With rev-vdW-DF2, we obtain for diamond-structure Pb a mean density of states in a window of roughly ±0.2 eV centred on E$_{F}$ of 0.296 states/eV per atom and an average Fermi velocity of 7.786 10⁵ m/s.
With DFT (PBE), we obtain for Ti$_{8}$BiO$_{7}$ (Cmmm, #65) ((001) in-plane biaxial strain of +2.4%) a mean density of states in a window of roughly ±0.4 eV centred on E$_{F}$ of 0.577 states/eV per atom, a spin polarization near E$_{F}$ of 12.28 %, a maximum site-projected spin moment of 0.227 Bohr magnetons and a mean in-plane stress (negative in compression) of 6.528 GPa.
Calculations on Ti$_{4}$Mo$_{2}$AlSn (R-3m, #166) with vdW-DF-C09 yield a mean density of states in a window of roughly ±0.2 eV centred on E$_{F}$ of 0.526 states/eV per atom.
With DFT (PBE), we obtain for a two-dimensional (2D) nanosheet of HfSnSe$_{4}$ (at the lattice parameters of TiSnSe$_{4}$) a work function of 5.53 eV.